Relaxed structures from a DFT study of interstitial Mo at the perfect screw dislocation in Si (Fd-3m)

They can include metastable forms and reference structures, such as a clean host or a free molecule. Learned potentials proposed many of the starting structures, and made any amorphous part.

The defect in the dipole's cell (MoSi576, charge -2, net moment 1.5 μB), relaxed in r2SCAN:
577
Lattice="20.3435 -18.8596 1.9249 19.8426 18.8596 -1.9245 0 0 15.3992" pbc="T T T"
Si 28.891 9.829 -0.934
Si 13.279 6.618 -0.657
Si 13.279 8.978 -0.745
Si 26.654 9.09 -0.715
Si 15.501 9.777 -0.586
Si 15.496 12.139 -0.571
Si 24.415 13.008 -0.573
Si 17.769 5.865 -0.476
Si 24.437 5.932 -0.516
Si 19.986 6.677 -0.454
Si 19.978 9.034 -0.503
Si 22.199 9.843 -0.535
Si 22.191 12.202 -0.489
Si 17.718 12.934 -0.466
Si 17.797 3.512 -0.326
Si 17.695 15.29 -0.338
Si 19.907 16.104 -0.3
Si 13.576 -0.454 0.05
Si 26.665 -0.374 0.045
Si 32.463 0.339 -0.027
Si 15.744 0.358 -0.029
Si 22.274 0.413 -0.039
Si 39.065 0.389 0.014
Si 19.839 18.454 -0.032
Si 5.585 0.438 0.083
Si 24.651 -3.509 0.384
Si 13.513 -2.812 0.364
Si 28.764 0.561 0.383
Si 5.479 2.781 0.362
Si 34.527 3.485 0.419
Si 26.872 -2.704 0.517
Si 32.307 2.672 0.562
Si 7.713 3.502 0.608
Si 11.312 -6.014 0.729
Si 11.324 -3.695 0.651
Si 7.707 5.876 0.696
Si 29.152 -6.681 0.809
Si 30.008 6.71 0.898
Si 9.926 9.004 0.946
Si 9.924 6.642 1.034
Si 30.019 9.06 0.955
Si 9.057 -6.675 1.057
Si 31.383 -5.944 1.124
Si 31.385 -3.589 1.165
Si 27.762 6.012 1.191
Si 12.168 9.733 1.155
Si 12.203 2.677 1.338
Si 27.761 3.688 1.254
Si 14.41 5.839 1.316
Si 25.545 9.86 1.255
Si 25.545 12.222 1.31
Si 6.764 -2.665 1.382
Si 16.635 6.634 1.417
Si 23.325 6.71 1.418
Si 16.63 8.988 1.351
Si 23.32 9.067 1.378
Si 18.848 9.801 1.417
Si 14.386 12.891 1.356
Si 4.546 -3.488 1.5
Si 33.596 -2.806 1.479
Si 25.575 2.796 1.546
Si 14.425 3.482 1.476
Si 21.107 5.901 1.484
Si 18.84 12.157 1.453
Si 21.057 12.966 1.457
Si 10.285 -0.549 1.607
Si 18.92 2.732 1.638
Si 21.131 3.545 1.625
Si 21.029 15.32 1.596
Si 33.554 -0.463 1.866
Si 23.342 -0.382 1.934
Si 2.187 0.413 1.917
Si 12.406 0.354 1.883
Si 18.996 0.383 1.918
Si 25.506 0.436 1.88
Si 35.749 0.36 1.938
Si 16.789 -0.433 1.96
Si 6.666 -0.342 2.032
Si 19.156 -16.118 2.194
Si 21.366 -15.306 2.211
Si 21.289 -3.541 2.207
Si 16.844 -2.784 2.188
Si 23.5 -2.727 2.249
Si 21.349 -12.951 2.34
Si 19.097 -6.699 2.341
Si 21.316 -5.895 2.346
Si 14.63 -3.585 2.296
Si 35.66 2.706 2.289
Si 4.354 3.569 2.29
Si 16.886 -12.213 2.389
Si 23.567 -12.151 2.409
Si 16.881 -9.855 2.435
Si 23.569 -9.794 2.437
Si 19.103 -9.055 2.386
Si 14.641 -5.938 2.429
Si 14.662 -13.012 2.49
Si 25.796 -6.636 2.498
Si 28.043 -3.504 2.543
Si 10.158 -2.769 2.52
Si 12.416 -9.073 2.644
Si 25.789 -8.991 2.566
Si 12.423 -6.727 2.644
Si 31.159 3.491 2.604
Si 28.032 -5.872 2.672
Si 8.809 2.859 2.655
Si 31.154 5.858 2.732
Si 28.777 0.591 2.826
Si 8.703 0.554 2.934
Si 28.893 9.846 2.929
Si 7.936 -5.859 3.048
Si 11.058 5.838 3.028
Si 32.521 -6.784 3.05
Si 30.276 -2.811 3.076
Si 28.909 2.89 3.112
Si 13.287 8.962 3.125
Si 7.947 -3.492 3.163
Si 11.061 3.475 3.176
Si 13.288 6.61 3.207
Si 26.667 6.72 3.178
Si 26.664 9.078 3.158
Si 24.445 5.931 3.341
Si 19.97 9.03 3.346
Si 15.515 9.744 3.263
Si 22.191 9.838 3.315
Si 15.518 12.091 3.276
Si 24.407 13.002 3.271
Si 34.72 -3.611 3.394
Si 17.757 5.865 3.375
Si 19.978 6.674 3.395
Si 22.186 12.195 3.36
Si 17.723 12.927 3.388
Si 36.927 -2.795 3.536
Si 3.394 -2.719 3.482
Si 15.564 2.697 3.465
Si 17.782 3.509 3.522
Si 24.469 3.576 3.473
Si 17.703 15.285 3.519
Si 22.258 2.764 3.57
Si 19.909 16.102 3.556
Si 3.228 -0.381 3.834
Si 36.873 -0.444 3.822
Si 26.773 -0.33 3.76
Si 15.612 0.355 3.832
Si 13.386 -0.458 3.932
Si 20.123 -0.402 3.871
Si 32.522 0.349 3.873
Si 5.397 0.433 3.907
Si 22.319 0.415 3.858
Si 39.075 0.378 3.861
Si 19.809 18.449 3.858
Si 30.412 -0.602 3.952
Si 22.485 -16.097 4.112
Si 17.964 -3.569 4.128
Si 20.177 -2.755 4.105
Si 18.032 -15.343 4.157
Si 24.652 -3.49 4.228
Si 13.499 -2.801 4.214
Si 5.463 2.79 4.216
Si 18.009 -12.987 4.292
Si 24.684 -12.938 4.337
Si 20.229 -12.181 4.276
Si 20.226 -9.823 4.313
Si 22.448 -9.02 4.348
Si 15.765 -6.724 4.341
Si 22.447 -6.661 4.294
Si 17.984 -5.924 4.261
Si 26.874 -2.672 4.336
Si 34.52 3.483 4.277
Si 15.763 -9.08 4.377
Si 24.669 -5.854 4.38
Si 32.304 2.672 4.432
Si 13.541 -12.234 4.461
Si 26.907 -12.16 4.5
Si 13.543 -9.88 4.519
Si 26.91 -9.806 4.507
Si 11.264 -3.519 4.468
Si 7.652 3.676 4.495
Si 11.27 -5.893 4.568
Si 7.665 5.994 4.562
Si 29.14 -9.057 4.741
Si 29.145 -6.7 4.659
Si 30.027 6.653 4.725
Si 9.926 9.012 4.798
Si 30.024 9.019 4.788
Si 9.052 -6.653 4.92
Si 31.404 -6.053 4.946
Si 9.919 6.656 4.88
Si 31.412 -3.737 4.964
Si 12.166 9.738 5.017
Si 27.809 5.889 5.058
Si 25.532 9.874 5.099
Si 6.772 -2.696 5.203
Si 12.212 2.646 5.22
Si 27.832 3.517 5.158
Si 14.409 5.826 5.179
Si 16.629 8.989 5.218
Si 23.314 9.066 5.227
Si 25.531 12.228 5.161
Si 14.401 12.838 5.187
Si 4.549 -3.501 5.341
Si 33.593 -2.862 5.324
Si 14.433 3.465 5.339
Si 21.101 5.903 5.331
Si 16.633 6.632 5.279
Si 23.319 6.708 5.266
Si 18.851 9.798 5.271
Si 18.845 12.155 5.308
Si 21.064 12.969 5.309
Si 25.601 2.787 5.4
Si 21.039 15.325 5.447
Si 8.689 0.531 5.456
Si 18.913 2.733 5.481
Si 21.126 3.547 5.467
Si 33.627 -0.515 5.729
Si 6.569 -0.373 5.738
Si 18.983 0.382 5.739
Si 25.751 0.451 5.736
Si 16.79 -0.436 5.76
Si 23.512 -0.367 5.79
Si 35.786 0.339 5.807
Si 2.176 0.409 5.823
Si 12.304 0.323 5.878
Si 19.152 -16.13 6.048
Si 16.836 -2.786 6.029
Si 21.365 -15.32 6.061
Si 14.624 -3.593 6.14
Si 21.309 -3.529 6.06
Si 23.528 -2.714 6.106
Si 35.648 2.684 6.144
Si 4.346 3.566 6.147
Si 21.348 -12.964 6.19
Si 16.883 -12.214 6.242
Si 19.105 -9.051 6.239
Si 19.105 -6.694 6.195
Si 21.326 -5.886 6.199
Si 14.662 -13.017 6.349
Si 23.567 -12.162 6.26
Si 16.883 -9.855 6.288
Si 23.565 -9.806 6.287
Si 25.788 -6.665 6.341
Si 14.639 -5.947 6.269
Si 25.792 -9.026 6.41
Si 12.414 -6.727 6.444
Si 28.009 -3.516 6.367
Si 30.301 -0.627 6.387
Si 8.819 2.752 6.363
Si 12.411 -9.084 6.463
Si 28.01 -5.883 6.514
Si 10.164 -2.876 6.513
Si 31.143 3.473 6.483
Si 31.146 5.847 6.593
Si 30.27 -2.921 6.792
Si 10.269 -0.571 6.785
Si 28.891 9.824 6.759
Si 32.516 -6.782 6.921
Si 7.916 -5.852 6.907
Si 11.042 5.841 6.873
Si 7.914 -3.49 7.043
Si 11.03 3.475 6.999
Si 26.659 6.728 6.98
Si 13.281 8.965 6.983
Si 26.658 9.077 6.979
Si 28.958 2.708 7.073
Si 13.279 6.609 7.059
Si 15.505 9.762 7.128
Si 24.413 13.01 7.129
Si 34.755 -3.69 7.199
Si 17.767 5.87 7.23
Si 24.444 5.924 7.18
Si 19.985 6.678 7.248
Si 19.976 9.035 7.2
Si 22.197 9.843 7.167
Si 15.504 12.117 7.151
Si 22.191 12.201 7.214
Si 17.722 12.924 7.239
Si 3.412 -2.72 7.328
Si 15.584 2.7 7.325
Si 24.462 3.568 7.314
Si 36.923 -2.804 7.386
Si 22.25 2.763 7.408
Si 17.796 3.516 7.376
Si 17.699 15.28 7.369
Si 19.908 16.101 7.404
Si 32.232 0.266 7.54
Si 13.573 -0.454 7.749
Si 36.801 -0.459 7.733
Si 3.362 -0.377 7.69
Si 20.105 -0.405 7.693
Si 15.74 0.359 7.672
Si 22.318 0.41 7.655
Si 39.007 0.37 7.737
Si 19.831 18.452 7.667
Si 26.823 -0.333 7.779
Si 5.588 0.44 7.785
Si 20.173 -2.756 7.949
Si 22.474 -16.098 7.976
Si 18.019 -15.352 8.009
Si 17.958 -3.566 7.974
Si 29.028 0.469 7.971
Si 18.004 -12.995 8.143
Si 20.224 -12.186 8.123
Si 22.453 -6.663 8.145
Si 17.976 -5.922 8.109
Si 24.675 -3.495 8.078
Si 13.511 -2.811 8.063
Si 5.481 2.783 8.063
Si 34.484 3.439 8.131
Si 24.682 -12.939 8.196
Si 20.226 -9.828 8.162
Si 15.757 -9.081 8.227
Si 22.449 -9.021 8.197
Si 15.755 -6.724 8.191
Si 24.677 -5.856 8.228
Si 26.899 -2.68 8.215
Si 13.528 -12.228 8.314
Si 32.26 2.601 8.299
Si 7.714 3.506 8.309
Si 26.898 -12.143 8.399
Si 13.529 -9.863 8.367
Si 26.904 -9.795 8.384
Si 11.31 -6.014 8.427
Si 11.323 -3.696 8.351
Si 7.708 5.88 8.397
Si 29.133 -6.695 8.505
Si 29.136 -9.052 8.594
Si 30.016 6.681 8.571
Si 9.924 9.014 8.647
Si 30.021 9.038 8.635
Si 9.924 6.65 8.736
Si 9.057 -6.678 8.754
Si 31.366 -5.986 8.784
Si 31.36 -3.647 8.807
Si 27.768 3.651 8.933
Si 27.774 5.98 8.88
Si 12.157 9.769 8.863
Si 25.547 9.855 8.948
Si 12.204 2.677 9.04
Si 14.411 5.84 9.028
Si 25.546 12.218 9.006
Si 33.604 -2.962 9.077
Si 6.764 -2.662 9.083
Si 16.635 6.639 9.128
Si 23.329 6.706 9.113
Si 16.629 8.994 9.071
Si 23.322 9.064 9.076
Si 18.849 9.801 9.122
Si 14.373 12.909 9.058
Si 4.546 -3.487 9.202
Si 25.58 2.787 9.245
Si 14.426 3.483 9.182
Si 21.11 5.9 9.181
Si 18.84 12.157 9.161
Si 21.057 12.965 9.16
Si 10.286 -0.549 9.307
Si 18.922 2.731 9.334
Si 21.135 3.543 9.317
Si 21.029 15.32 9.299
Si 33.339 -0.69 9.483
Si 23.394 -0.383 9.63
Si 2.181 0.415 9.614
Si 12.406 0.354 9.583
Si 18.999 0.381 9.605
Si 25.575 0.431 9.582
Si 16.792 -0.435 9.653
Si 6.672 -0.339 9.731
Si 35.543 0.307 9.663
Mo 30.871 -0.148 9.826
Si 19.131 -16.135 9.906
Si 21.348 -15.314 9.916
Si 21.301 -3.542 9.906
Si 16.843 -2.787 9.886
Si 23.518 -2.731 9.946
Si 21.341 -12.957 10.042
Si 19.097 -6.705 10.04
Si 21.317 -5.898 10.045
Si 14.628 -3.588 9.993
Si 35.592 2.675 10.016
Si 4.355 3.575 9.988
Si 16.865 -12.234 10.091
Si 23.562 -12.149 10.109
Si 16.873 -9.871 10.135
Si 23.574 -9.788 10.137
Si 19.096 -9.064 10.086
Si 14.638 -5.942 10.125
Si 14.638 -13.045 10.194
Si 25.817 -6.612 10.195
Si 28.124 -3.432 10.204
Si 10.157 -2.77 10.219
Si 12.415 -9.083 10.336
Si 25.796 -8.973 10.264
Si 12.421 -6.735 10.339
Si 31.114 3.502 10.327
Si 28.052 -5.816 10.367
Si 8.814 2.864 10.354
Si 31.134 5.866 10.434
Si 30.329 -2.498 10.557
Si 8.707 0.558 10.634
Si 28.895 9.835 10.616
Si 7.936 -5.861 10.745
Si 11.059 5.846 10.728
Si 32.496 -6.737 10.757
Si 28.861 2.882 10.827
Si 13.278 8.992 10.829
Si 26.666 9.073 10.847
Si 7.947 -3.493 10.861
Si 11.064 3.481 10.876
Si 13.285 6.631 10.91
Si 26.67 6.714 10.863
Si 28.751 0.574 10.966
Si 24.446 5.93 11.036
Si 19.974 9.029 11.047
Si 15.504 9.777 10.975
Si 22.195 9.837 11.013
Si 15.496 12.135 10.995
Si 24.41 13 10.968
Si 34.701 -3.592 11.086
Si 17.761 5.863 11.076
Si 19.981 6.672 11.093
Si 22.189 12.194 11.06
Si 17.715 12.937 11.089
Si 36.914 -2.793 11.229
Si 3.394 -2.718 11.183
Si 15.568 2.693 11.165
Si 17.785 3.506 11.22
Si 24.465 3.575 11.166
Si 17.691 15.294 11.218
Si 22.255 2.764 11.264
Si 19.902 16.105 11.255
Si 3.236 -0.378 11.525
Si 26.705 -0.377 11.544
Si 36.826 -0.44 11.496
Si 15.614 0.352 11.527
Si 22.313 0.412 11.532
Si 39.044 0.379 11.539
Si 19.818 18.455 11.528
Si 13.387 -0.46 11.629
Si 20.12 -0.406 11.555
Si 5.403 0.437 11.601
Si 32.467 0.628 11.651
Si 22.486 -16.095 11.81
Si 17.966 -3.571 11.824
Si 20.179 -2.758 11.799
Si 17.984 -15.373 11.863
Si 24.668 -3.503 11.927
Si 13.498 -2.803 11.912
Si 5.47 2.796 11.912
Si 17.989 -13.005 11.994
Si 24.688 -12.93 12.035
Si 20.213 -12.194 11.975
Si 20.22 -9.833 12.012
Si 22.444 -9.026 12.047
Si 15.763 -6.724 12.037
Si 22.446 -6.667 11.992
Si 17.983 -5.925 11.957
Si 26.903 -2.71 12.028
Si 34.521 3.577 11.995
Si 15.759 -9.08 12.074
Si 24.67 -5.862 12.08
Si 13.529 -12.235 12.163
Si 26.912 -12.143 12.199
Si 13.538 -9.882 12.215
Si 26.92 -9.785 12.205
Si 11.264 -3.523 12.166
Si 32.289 2.872 12.206
Si 7.657 3.685 12.191
Si 29.158 -6.654 12.347
Si 11.271 -5.897 12.264
Si 7.671 6.005 12.259
Si 29.149 -9.02 12.438
Si 30.013 6.67 12.432
Si 30.371 0.293 12.518
Si 9.931 9.036 12.49
Si 30.018 9.03 12.487
Si 9.054 -6.662 12.612
Si 31.38 -5.876 12.614
Si 31.357 -3.504 12.566
Si 9.924 6.675 12.576
Si 12.154 9.813 12.705
Si 27.789 5.916 12.765
Si 25.536 9.872 12.793
Si 6.773 -2.696 12.902
Si 12.214 2.645 12.918
Si 27.792 3.553 12.862
Si 14.411 5.826 12.872
Si 16.628 8.995 12.913
Si 23.317 9.066 12.925
Si 25.534 12.226 12.857
Si 14.373 12.943 12.897
Si 4.551 -3.502 13.039
Si 33.566 -2.743 12.99
Si 14.435 3.464 13.035
Si 21.103 5.902 13.028
Si 16.634 6.635 12.975
Si 23.32 6.709 12.962
Si 18.851 9.802 12.969
Si 18.843 12.16 13.004
Si 21.063 12.97 13.007
Si 25.575 2.793 13.106
Si 21.037 15.327 13.144
Si 8.69 0.532 13.154
Si 18.914 2.729 13.178
Si 21.125 3.546 13.164
Si 6.57 -0.372 13.436
Si 33.62 -0.388 13.394
Si 18.98 0.379 13.428
Si 25.64 0.448 13.44
Si 16.789 -0.439 13.455
Si 23.438 -0.374 13.491
Si 2.184 0.412 13.506
Si 35.803 0.38 13.488
Si 12.307 0.322 13.576
Si 19.148 -16.13 13.74
Si 16.837 -2.788 13.726
Si 21.363 -15.319 13.755
Si 14.624 -3.593 13.838
Si 21.309 -3.53 13.756
Si 23.528 -2.721 13.798
Si 35.667 2.725 13.827
Si 4.352 3.57 13.842
Si 21.347 -12.963 13.886
Si 16.899 -12.178 13.942
Si 19.113 -9.038 13.937
Si 19.107 -6.686 13.892
Si 21.327 -5.885 13.896
Si 23.568 -12.16 13.957
Si 16.894 -9.829 13.986
Si 23.568 -9.804 13.985
Si 25.794 -6.66 14.044
Si 14.638 -5.946 13.967
Si 14.682 -12.947 14.058
Si 25.796 -9.021 14.11
Si 12.413 -6.725 14.142
Si 28.012 -3.515 14.083
Si 8.82 2.754 14.06
Si 12.408 -9.081 14.161
Si 28.021 -5.876 14.218
Si 10.166 -2.878 14.211
Si 31.118 3.571 14.216
Si 31.131 5.918 14.324
Si 30.27 -2.916 14.546
Si 10.271 -0.572 14.483
Si 32.489 -6.679 14.597
Si 7.92 -5.857 14.603
Si 11.043 5.846 14.566
Si 7.916 -3.493 14.739
Si 30.418 -0.617 14.682
Si 11.031 3.478 14.695
Si 26.647 6.747 14.686
Si 28.92 2.758 14.775
Si 34.695 -3.554 14.92
Si 3.412 -2.72 15.025
Si 15.586 2.697 15.022
Si 24.448 3.577 15.019
Si 36.915 -2.773 15.082
Si 22.239 2.766 15.112
Si 3.357 -0.378 15.383
Si 20.076 -0.405 15.395
Si 36.879 -0.424 15.383
Si 20.17 -2.756 15.646
Si 22.481 -16.095 15.667
Si 18.036 -15.332 15.702
Si 17.956 -3.564 15.673
Si 18.016 -12.977 15.838
Si 20.234 -12.177 15.821
Si 22.446 -6.665 15.843
Si 17.977 -5.918 15.808
Si 24.687 -12.935 15.893
Si 20.229 -9.822 15.86
Si 15.761 -9.069 15.927
Si 22.45 -9.022 15.896
Si 15.756 -6.715 15.891
Si 24.668 -5.867 15.928
Si 13.529 -12.196 16.022
Si 26.904 -12.137 16.097
Si 13.53 -9.84 16.071
Si 26.911 -9.787 16.084
Si 29.147 -9.043 16.294
